DFT results

Mn2Ga5 (100) [P4/mbm, No. 127], thickness t = 4.3 Å / r2SCAN+rVV10 / magnetization M: 1.07 μ_B/atom
Nb2GaC [R-3m], (11-20) surface, 9.4 Å film / rev-vdW-DF2 (remark: doubtful: it includes the strain energy of another functional's geometry) / surface energy γ: 2.61 J/m²
TaTi2SiC4 [P3m1], (11-20) surface, 8.2 Å film / HSE06 / calculated band gap: 0.00 eV
HfTi2VO8 [Cm, No. 8], neutral O monovacancy (site 3 of 8), 36-atom simulation cell, with respect to the elemental phases / PBEsol / ΔEf: 4.81 eV
Co2Pd3Ni2 [R3m, No. 160], Cu substituting for Co (next to 6 Co and 6 Pd), Cu doping level: 25% / r2SCAN / DOS near EF (about ±0.4 eV): 0.980 states/eV per atom / spin polarization near the Fermi level: -63.79 % / M_tot per cell: 10.06 Bohr magnetons / largest local magnetic moment (spin contribution): 2.108 Bohr magnetons
HfPdAu2 [Pmmn], (001) surface, 10.0 Å film / HSE06 (remark: doubtful: it includes the strain energy of another functional's geometry) / surface energy γ: 1.42 J/m²
Hg4SiGe3S4 [Cm, No. 8] / PBEsol (remark: doubtful) / cell volume per atom: 22.0 Å^3/atom
NiSbAs [Pmn21], (100) surface, 9.3 Å film / HSE03+SOC / work function: 4.79 eV
AuAlSeS [Cm, No. 8] / PBEsol (remark: doubtful) / hole effective mass mh* harmonically averaged over directions: 0.562 m_e
Mg3La4Zn [P4/mmm, No. 123], neutral Zn-on-La antisite defect (14-fold site), 32-atom supercell / HSE06 / DOS near EF (about ±0.4 eV): 0.819 states/eV per atom
Al2InAs3 [Cmc21] / TASK / hole effective mass mh* harmonically averaged over directions: 0.327 m_e
Hf6VSb2 [P31m, No. 157] / r2SCAN / a-axis lattice constant: 7.675 Å / cell length c: 3.720 Å